compound	symmetry	system	functional	remark	result
Ga3Al5N3As5	Cm	+1.5% biaxial strain in the (100) plane, other dimensions held	DFT (PBEsol)	-	elastic strain energy 4.625 meV atom⁻¹; average of the two in-plane principal stresses (tension taken as positive) 2.642 GPa
MoS$_4$W	P$\bar{6}$m2, hexagonal	+0.75% biaxial strain in the (0001) plane	PET-OMat-S+D3(BJ) (machine-learned potential)	-	elastic strain energy 1.639 meV atom⁻¹; average of the two in-plane principal stresses (tension taken as positive) 1.967 GPa
NbOCl3	P42/mnm	-3.6% biaxial strain in the (001) plane, other dimensions held	PET-OMAD-S+D3(BJ) (machine-learned potential)	-	elastic strain energy 7.110 meV atom⁻¹; average of the two in-plane principal stresses (tension taken as positive) -1.765 GPa
MoN$_6$Nb$_5$	P$\bar{6}$m2, hexagonal	-3% biaxial strain in the (0001) plane, other dimensions held	CHGNet 0.3.0 (machine-learned potential)	-	elastic strain energy 37.67 meV atom⁻¹; average of the two in-plane principal stresses (tension taken as positive) -23.11 GPa
AlGaMg$_3$O$_6$	R3m, rhombohedral	+0.5% uniaxial strain along [0001]	r2SCAN+rVV10	-	elastic strain energy 0.201 meV atom⁻¹; applied uniaxial stress (σ > 0 for tension) 1.117 GPa
cubic Cl$_3$CsHg	-	+0.75% uniaxial strain along [110]	PBEsol+D3	-	elastic strain energy 0.200 meV atom⁻¹; applied uniaxial stress (σ > 0 for tension) 0.288 GPa
Br$_3$Cs$_2$I$_3$Sn$_2$	Pmmm, orthorhombic	+0.75% biaxial strain in the (001) plane	DFT (PBE)	doubtful	elastic strain energy 0.662 meV atom⁻¹
4H diamond (carbon)	P6$_3$/mmc, hexagonal	+0.8% uniaxial strain along [0001]	PET-OMat-S (machine-learned potential)	-	elastic strain energy 1.356 meV atom⁻¹; applied uniaxial stress (σ > 0 for tension) 9.439 GPa